DFT results

When A15 V3Si in Pm-3n, No. 223 (pressurized to 4 GPa) is calculated with DFT (LDA), the average DOS within approximately ±0.2 eV of the Fermi level is 1.503 states/eV per atom. We ran LAK on Mn2SSe in P-6m2, No. 187 (under uniaxial strain of -1% in the [1-100] direction) and found that its highest spin magnetic moment among all atomic sites is 4.127 μ_B.